According to r2SCAN meta-GGA, orthorhombic CuLi<sub>3</sub>O<sub>4</sub>Si (Fmm2) has a ΔH<sub>f</sub> of -2.14 eV per atom.
According to r2SCAN+U, rhombohedral CoCrLa<sub>2</sub>O<sub>6</sub> (R-3) has a ΔH<sub>f</sub> of -2.87 eV per atom.
According to r2SCAN+D4, orthorhombic gallium oxybromide (Pca2<sub>1</sub>) has a ΔH<sub>f</sub> of -1.59 eV per atom.
At the DFT (PBE) level, monoclinic La<sub>2</sub>O<sub>9</sub>Y<sub>4</sub> (C2/m) shows a ΔH<sub>f</sub> of -3.46 eV per atom.